crystal	symmetry	case	functional	remark	result
V_Si near the interface of Hf0.5Zr0.5O2 over SiO2 on Si(001)	-	upper Si(001)/SiO2 interface 1, 7.2 Å into the Si, site with 4 Si bonding partners, E_F at the VBM of Si, against Si	HSE06 hybrid DFT	one site in one model; the defect moves or rebonds away from this site; not checked against measurements	formation energy of the defect with charge q = -1 4.73 eV
Rh(100) surface with a cyclopentadienyl adlayer	-	in-plane cell area 1.82 nm²	rev-vdW-DF2	not checked against measurements; at best metastable in rev-vdW-DF2; a forced packing, past saturation	integral formation energy per adsorbate at 4.4 nm⁻², CH4(g)/H2(g) references 4.62 eV
β-Ga2O3	C2/m	Zn–Li complex (Zn_Ga–Li_i), charge +2, spin 1, on the Ga site with 4 O at a mean 1.84 Å, about Cs symmetry, nucleus: Ga with 4 O at 1.83 to 1.86 Å, 3.25 Å from the atom with the most spin	PBEsol on HSE06 geometries	-	⁶⁹Ga quadrupole coupling constant -17.9 MHz; atomic spin population (Voronoi partitioning) -0.003 electrons
a-InZnO (In:Zn = 5:1)	-	In atom (bonded to 5 O; 3.94 Å from the defect) at an O vacancy holding two H (charge +2; as one H on metal and a hydroxyl; the missing O was bonded to 3 In; nearest metals In at 1.9 Å, In at 2.2 Å, In at 2.7 Å, In at 3.1 Å and In at 3.3 Å)	r2SCAN meta-GGA	such values missed their lab check, which had only other elements; a learned potential made the glass	¹¹⁵In quadrupolar coupling constant C_Q -189 MHz; quadrupolar asymmetry parameter η_Q 0.50
bare Pt(111) surface	-	ordered monolayer of the thiol C7H8S (R-SH → RS* + ½ H2, R = benzyl), 2-molecule cell, 4.28 molecules/nm²	optB88-vdW on rev-vdW-DF2 geometries	this kind of calculation missed its lab check; such changes were mostly too negative; noisy by about 0.05 eV	ΔWF upon coating -2.16 eV
S at the Σ13 (510)[001] symmetric tilt grain boundary in fcc Cu	-	most stable interstitial site that displaces no host atom, one solute atom per 0.98 nm²	r2SCAN meta-GGA	this method missed its lab check	segregation energy relative to a substitutional site in bulk Cu (negative = favorable segregation) -0.83 eV
O_i near the o-Hf0.5Zr0.5O2(100)/a-SiO2 interface	-	0.4 Å into the orthorhombic Hf0.5Zr0.5O2 from interface 2, bonded to 1 Hf + 1 Si + 1 Zr at charge +2, bonded to 1 Hf + 1 Si + 1 Zr at charge -2	HSE06 hybrid DFT	one site in one model; shallow levels aren't counted; its rebonding leaves an atom further out short of a bond; the defect moves or rebonds away from this site; its depth differs with its charge	q_stable at E_F = E_VBM of orthorhombic Hf0.5Zr0.5O2 2 e; favoured charge state with the Fermi level at the conduction band edge of orthorhombic Hf0.5Zr0.5O2 -2 e
Ca-doped zincblende AlN (6.25% cation substitution) with charge-compensating vacancies on 2.08% of the N sites	-	cell and ions relaxed to zero stress, single Al45Ca3N47 SQS cell	r²SCAN+rVV10	not checked against measurements	a lattice parameter 4.415 Å
hydroxylated m-HfO2(001) slab with 7.6 bridge-bonded OH per nm² of surface	-	C atom (in C11H24HfN3; bonded to 3 H and N; C-N 1.46 Å; one of 4 alike) of reacted HfCp(NMe2)3 (turned into C11H24HfN3 (with H from the slab, on Hf and O)), surface coverage 0.95 nm⁻²	r²SCAN+rVV10	other products may be lower	distance from C to its nearest bonded H neighbour 1.09 Å; longest C–H bond length 1.10 Å; vertical distance above the highest heavy atom of the adsorbate-free surface 2.2 Å
InAs	F-43m	relaxed [111] tensile loading at a fixed hydrostatic pressure of −2 GPa, stress and strain measured from equilibrium at that pressure	r2SCAN meta-GGA	-	lateral strain ε_lat normal to the plane containing the load axis and [1-10] at 14.1% longitudinal tensile strain -1.4 %; lateral strain ε_lat normal to the plane containing the load axis and [1-10] at 15% longitudinal tensile strain -1.4 %; lateral strain ε_lat normal to the plane containing the load axis and [1-10] at 16.2% longitudinal tensile strain -1.3 %; lateral strain ε_lat normal to the plane containing the load axis and [1-10] at 17.5% longitudinal tensile strain -1.3 %
4H-SiC	-	Ga–F complex (Ga_Si–F_i), most favourable atomic arrangement for each defect charge	HSE06 hybrid DFT	not checked against measurements	change in defect formation energy at -1.5% volumetric strain under hydrostatic deformation, charge state 0 312 meV; change in defect formation energy at +1.5% volumetric strain under hydrostatic deformation, charge state 0 -305 meV; ΔE_form (-2% biaxial strain, (001) plane, q = 0) 396 meV; ΔE_form (+2% biaxial strain, (001) plane, q = 0) -384 meV; ΔE_form (-1% strain, uniaxial stress ∥ [100], q = 0, most stable orientation) 67 meV; ΔE_form (+1% strain, uniaxial stress ∥ [100], q = 0, most stable orientation) -94 meV
the aqueous cleavage of the Si-Si bond of SiH(OH)-Si on an edge of a ten-atom cage cut from silicon and capped with H, as on a (100) face (a cluster model of silicon) by F⁻ with NH4⁺	-	3 further explicit waters, etchant at 1 mol/L, its parts already together, associative path	r²SCAN-D4/SMD//B3LYP-D4	this method missed its lab check; B3LYP-D4 and ωB97M-V disagree, so the saddle may be misplaced	overall free-energy barrier ΔG‡ (25 °C, largest climb from the reactants or any earlier minimum) 49.0 kJ/mol; common logarithm of the transition-state theory (TST) rate per bond per second with 1 molar pre-associated etchant at 25 °C 4.2
interstitial N2 molecule in a-InGaZnO of composition In:Ga:Zn = 1:2:1	-	mean over near-void sites	HISS	a learned potential made the glass; not checked against measurements; a lower hop is often missed; one hop doesn't show how mobile it is	minimum activation energy for a single N2 diffusion jump in the 0 charge state 2.21 eV
H/Si(110) (H-capped everywhere but the reacting site)	-	band of the antisymmetric deformation of CH3 bonded to Ge (2 modes per cell) at the reacting site before the step CH3* + H* → CH4(g) (at two bonded surface atoms (Ge-CH3 and Ge-H)), in-plane cell area of 1.3 nm²	DFT (PBEsol)	-	intensity-weighted average harmonic wavenumber 1371 cm⁻¹
InP	-	N–vacancy complex (N_P–V_P), in the q = -1 charge state	r2SCAN meta-GGA	such values missed their lab check, which had only other elements; one k-point can split like atoms by about 0.3 eV	defect-induced change in the 2p binding energy of one phosphorus atom 6.3 Å from the center of the defect (initial-state model, relative to the perfect crystal) -0.35 eV; defect-induced change in the 3d binding energy of one indium atom 6.9 Å from the center of the defect (initial-state model, relative to the perfect crystal) -0.32 eV
Si-CH3-capped amorphous SiO2 with 4.1 groups per nm²	-	one impact of a neutral 15 eV Ar atom, θ_i = 0°, aim point 0.1 Å off the centre of the largest gap between the top atoms, impact parameters 1.83 Å to O (1.7 Å below the top) and 1.53 Å to O (2.5 Å below the top), T = 0 K, at the instant of maximum force on the projectile	r²SCAN+rVV10 on r²SCAN geometries	not checked against measurements; one trajectory, not a mean; a learned potential made the glass	P.E. w.r.t. the resting slab and a non-interacting projectile 7.01 eV